Computed values

Compound, System, Method, Remark, Result
"Nb-doped 2H-MoS2 (P63/mmc, 12.5% of Mo sites substituted, 2.3×10²¹ cm⁻³)", "bulk layered compound, periodic impurities in the neutral charge state, lattice vectors from r2SCAN+rVV10 before doping, SOC off", TASK on r2SCAN+rVV10 geometries, not checked against measurements, depth of EF below the valence-band edge for rigid undoped-host bands with the same hole count 0.741 eV; Fermi-level density of states N(EF) for the same number of holes in rigid host bands 8.1e+21 per eV per cm³
F-43m GaAs containing 6.9×10²⁰ cm⁻³ of Si_As defects (3.12% of As sites), "without spin-orbit coupling, periodic arrangement of neutral dopant atoms, undoped bulk r2SCAN cell dimensions", HSE06 on r2SCAN geometries, not checked against measurements, penetration of the Fermi level into the valence band 0.224 eV; EC − EF 1.492 eV
GaAs (F-43m) with Mg on 1.56% of the Ga sites (3.4×10²⁰ cm⁻³), "periodic array of neutral dopants, at the undoped r2SCAN lattice, no spin-orbit coupling", r2SCAN meta-GGA, not checked against measurements, penetration of the Fermi level into the valence band 0.137 eV; EC − EF 1.067 eV